Computed values

According to DFT-PBEsol, W2GeSi3 in #38 (-1.5% biaxial strain in the (100) plane) has a volume of 13.4 A^3/atom.
At the DFT (r2SCAN) level, palladium diselenide (PdSe2) in #205 (+3% biaxial strain in the (010) plane) shows a mean density of states in a window of roughly ±0.4 eV centred on EF of 0.552 states/eV per atom.